1. SnPbCd2SeTe3 in Pm: r²SCAN+rVV10 (remark: doubtful) electron band mass 0.15 m0
2. Cd3ZnTe4 in Amm2, +3% uniaxial strain along [100], other dimensions held: bond-order (force field) lowest ω_opt(Γ) (< 0 if imaginary) 49.44 1/cm
3. Hf2ZrNbN4 in Pmmm: vdW-DF-cx (remark: doubtful: it includes the strain energy of another functional's geometry) E_form -2.0 eV atom⁻¹
4. Na5H3F2 in C2/m: rev-vdW-DF2 electron band mass 0.68 m0
5. Mg2ScAg in F-43m: r²SCAN volume 20 A^3/atom
6. AlSBr in P3m1: r²SCAN+D3(BJ) lowest ω_opt(Γ) (< 0 if imaginary) 83.51 1/cm, mean phonon thermal conductivity κ_ph at a temperature of 300 K 3.292 W/mK, lattice thermal conductivity perpendicular to the c axis at 300 K 4.392 W/mK, c-axis lattice thermal conductivity at 300 K 1.092 W/mK, mean κ_lat of the monoisotopic crystal at T = 300 K 3.304 W/mK
7. Sc2Zr2FeRuCo2 in I4mm: GGA-PBEsol polycrystalline longitudinal sound velocity 5.756 km/s, polycrystalline shear wave velocity 3.029 km/s, θ_D from elastic constants 405.2 K
8. Sr2Ga2Al in Immm: GGA-PBEsol bulk modulus B 38 GPa